Simulation summary

Calculations on a Ga atom (with a share of the trapped electrons; neighbours O at 1.89, 1.96 and 1.96 Å; nearest metal Ga at 2.51 Å; 1.84 Å from the defect) at an O vacancy (charge 0; the missing O was bonded to 1 In and 2 Ga; nearest metals Ga at 1.6 Å, Ga at 1.8 Å, In at 2.3 Å, Zn at 2.9 Å and Zn at 3.0 Å) in InGaZnO4 with an amorphous structure with LAK on r2SCAN geometries (remark: such values missed their lab check; a learned potential made the glass) yield a C_Q(⁷¹Ga) of -28.1 MHz and an electric field gradient asymmetry parameter of 0.44.
Calculations on the reaction WF5* + H2 → WHF4* + HF on product surface of O-H* + WF6 → O-WF5* + HF on methylated amorphous SiO2 (a model for SiOCH with 2.8 Si-CH3 and 1.4 OH per square nanometer) (1.45 nm² cell) with ωB97M-V//r2SCAN+rVV10 (remark: not checked against measurements; one patch of a glass that a learned potential made; the slab may have a lower form) yield a barrier height measured from the adsorbed state of 1.85 eV, a transition-state energy referenced to the reactants at infinite separation of 1.75 eV, a ΔE_rxn (separated reactants → adsorbed products) of 1.10 eV, a ΔEr for non-interacting reactants going to non-interacting products of 1.43 eV and a desorption energy of the gaseous by-product of 0.33 eV.